With PBE0-D4//rev-vdW-DF2, we obtain for gaseous Hg2I4 in the saturated vapor over solid HgI2 (layered structure, space group I41/amd, 8 formula units per primitive cell) (remark: the same calculation in rev-vdW-DF2 missed its lab check on differences between like compounds; melting and decomposition are ignored) a mole fraction at T(P_vap = 1 Torr) of 3.8e-05.

With HSE06 on r2SCAN geometries, we obtain for an O atom (bonded to 2 In and 2 Zn; 3.49 Å from the defect) at an O vacancy with one H 2.9 Å away (charge -1; as H on metal; the missing O was bonded to 1 Ga and 3 Zn; the metals nearest to the vacant site are Zn at 1.7 Å, Ga at 1.7 Å, Zn at 1.7 Å, Zn at 2.6 Å and Zn at 2.9 Å) in amorphous 1:3:6 indium-gallium-zinc oxide (remark: such values missed their lab check; a learned potential made the glass; metals trap two of the electrons, and in HSE06 such forms are almost never as stable as charge +1) a ¹⁷O QCC (C_Q) of -2.06 MHz.

Calculations on F on O's site next to Sc on Mg's site in MgO (Fm-3m) (in its lowest form at each charge) with HSE06 (remark: the pair may not be bound; not checked against measurements) yield a V_rel (q = +2, EF = VBM) of 8.4 Å^3, a relaxation volume (charge state +2, electron reservoir at the CBM) of 29.1 Å^3, a linear strain dependence of the formation energy under in-plane biaxial tension on (001), defect charge +2, Fermi level pinned at the valence band edge of -119 meV/% and a formation energy strain slope, uniaxial tension ∥ [110], q = +2, EF − E_VBM = 0 of -57 meV/%.

With r2SCAN+rVV10, we obtain for a gain peak (mostly the antisymmetric deformation of CH3 bonded to C) in the infrared difference spectrum (after less before, reacting groups only, field normal to the surface, 20 cm-1 line width) of the step O-H* + Si(OEt)4 → O-Si(OEt)3* + EtOH on a-InGaZnO4 terminated by OH at an areal density of 6.9 nm⁻² (1.2 nm² cell) (remark: not checked against measurements; one small patch, and a learned potential made the glass; the product may have lower forms) a height-matched single-line IR intensity gained per simulation cell of 5.1 km/mol.

With one-shot HSE06 on r2SCAN+rVV10 orbitals and geometries, we obtain for a free-standing ZrO2 slab (parent phase: monoclinic P21/c, orientation: (-111), cation layers: 6) (2×1 cell, bare, doped with 2 Y for Zr and 1 O vacancy per 89 Å² cell, dopants in the middle layers) (remark: not checked against measurements) a solution energy E_sol with respect to C-type Y2O3 and monoclinic ZrO2 of 0.666 eV per Y.

With HSE06 on r2SCAN geometries, we obtain for an In atom (with a share of the trapped electrons; neighbours O at 2.13, 2.27, 2.31, 2.34 and 2.49 Å; nearest metal Zn at 2.78 Å; 1.79 Å from the defect) at an O vacancy with one H 2.3 Å away (charge -1; as H on metal; the missing O was bonded to 1 In and 2 Zn; the metals nearest to the vacant site are Zn at 1.5 Å, Zn at 1.6 Å, In at 1.8 Å, In at 3.0 Å and In at 3.7 Å) in amorphous In-Zn-O with In:Zn = 5:1 (remark: such values missed their lab check, which had only other elements; a learned potential made the glass; it may ionize in a larger cell; metals trap two of the electrons, and in HSE06 such forms are almost never as stable as charge +1) a ¹¹⁵In quadrupole coupling C_Q (eQV_zz/h) of -332 MHz and an EFG tensor asymmetry of 0.21.

Calculations on an O atom (bonded to 2 Si at 1.79 to 1.91 Å and 1 In at 2.19 Å; 2.4 Å from the defect's centre; 0.4 Å into the amorphous SiO2 from the interface) at interstitial O (charge -2; 1.6 Å into the amorphous SiO2 from the interface) in a stack of amorphous InGaZnO4 capped with amorphous SiO2 with PBEsol ΔSCF on HSE06 geometries (remark: atoms' shifts narrowly missed their lab check; one small model of the interface; includes a wider rearrangement of the stack; atoms move off their sites) yield an O 1s core-level shift relative to the same atom in the defect-free structure of -2.45 eV, an initial-state term of ΔEB(O 1s) relative to the same atom in the defect-free model of -1.39 eV and a final-state component of the O 1s CLS vs. the same atom in the defect-free cell of -1.06 eV.

With r2SCAN+rVV10, we obtain for a surface Ta atom (bonded to 10 Ta, and to Ge of the adsorbate; level with the adsorbate-free surface's top heavy atom) beside reacted GeH4 (split into GeH (on Ta) and 3 × H (on Ta)) on adsorbate-free Ta (110) facet (coverage 0.81 per nm²) (remark: other products may be lower) a smallest bond length d(Ta–Ta) of 2.74 angstrom, a d_max(Ta–Ta) of 3.59 angstrom and a distance from surface Ta to the bonded Ge atom of the adsorbate of 2.57 angstrom.

With ωB97M-V//r2SCAN+rVV10, we obtain for the reaction OH* + AcOH → OAc* + H2O (surface group's replacement) on bixbyite-structure In2O3(111) surface hydroxylated with 3.4 bridge-bonded OH per nm² (1.78 nm² cell) (remark: not checked against measurements; the product isn't quite the equation's) an E(separated products) − E(separated reactants) of -0.86 eV, a reaction energy from separated reactants to adsorbed products, before desorption of -1.61 eV and an E_des (product) of 0.75 eV.

With TASK, we obtain for Se at the site of a nitrogen dangling bond with three Al neighbours, near the interface of an Al2O3 on Al0.25Ga0.75N(0001) stack (1.3 Å into the Al0.25Ga0.75N from interface 2, the N face, (000-1), of Al0.25Ga0.75N against Al2O3) (remark: one site in one model; a metastable level in HSE06; the carrier is trapped on other atoms nearby; the same calculation in HSE06 missed its lab check) an ε(+1/0) − E_VBM, Al0.25Ga0.75N of 0.04 eV.

Calculations on tetragonal (P42/nmc) HfO2:Ca with Ca at a cation-site fraction of 6.25% and compensating V_O at an O-site fraction of 3.12% (clamped to the polar phase's (001) plane at -2% biaxial strain, in its own lowest orientation, one quasi-random Hf30Ca2O62 cell) with r2SCAN+rVV10 (remark: the tetragonal cell is distorted, and is tetragonal only on average) yield a mean bond length around Ca of 2.370 angstrom and a mean bond length around O of 2.126 angstrom.

Calculations on the gas-phase protolysis Pt(CH3)2(cod) + (CH3)2NNH2 → Pt(CH3N(CH3)NH)(CH3)(cod) + CH4 (cod: 1,5-cyclooctadiene) with r2SCAN-D4//ωB97X-D3(BJ) (remark: the same calculation in ωB97M-V missed its lab check on transition metals' reaction enthalpies) yield an enthalpy of reaction at 298 K of -49.3 kJ/mol.

With r²SCAN, we obtain for In substituting for Hf near the a-HfO2/a-In3GaZn2O8 interface (0.7 Å into the amorphous HfO2 from interface 2, at a site bonded to 8 O, Fermi level at the VBM of amorphous In3GaZn2O8, against tetragonal In and hcp Hf) (remark: one site in one model; not checked against measurements) a defect formation energy in charge state 0 of 7.64 eV and a defect formation energy in charge state -1 of 7.91 eV.

Calculations on rutile-type TiO2 with 1 In and 1 Sb substituted on the Ti sublattice per 16-formula-unit cell (lowest arrangement found, stress-free, space group Cm, the ideal rutile cell's axes a ≤ b) with PBEsol (remark: the same calculation in r2SCAN+rVV10 missed its lab check; the rutile cell can't hold a distortion that may lower it; functionals disagree on whether it's polar; the cell is polar, so this may be a frozen ferroelectric's response; undoped rutile TiO2 comes out much too soft) yield a wavenumber of the soft transverse optical phonon polarised along a of 20 cm^-1, a soft-mode wavenumber along b of 20 cm^-1, a soft phonon frequency for polarization along c of 48 cm^-1, a soft-mode fraction of the ionic dielectric constant along a of 0.82, a soft-mode fraction of the ionic dielectric constant along b of 0.82 and a c-axis soft-mode contribution normalized to the c-axis ionic dielectric constant of 0.37.

With r²SCAN, we obtain for a free-standing 0.44 nm diameter [110] nanowire of Ru2Al3 (I4/mmm) (5 atoms per repeat, as Al3Ru2) (remark: magnetic here, unlike the bulk, perhaps spuriously) a mean relative bond-length change Δd/d0 on relaxing the ideal bulk-truncated structure of -3.8 % and a max. NW cross-sectional width (nucleus to nucleus) of 3.0 angstrom.

With r2SCAN-D4//ωB97X-D3(BJ), we obtain for the gas-phase protolysis Cu(P(CH3)3)(acac) + HCl → Cu(P(CH3)3)Cl + Hacac (Hacac: acetylacetone (enol), acac: acetylacetonate) (remark: the same calculation in ωB97M-V missed its lab check on activation energies) an activation enthalpy ΔH‡ at 298 K for the singlet pathway from isolated reactants of -30.0 kJ/mol.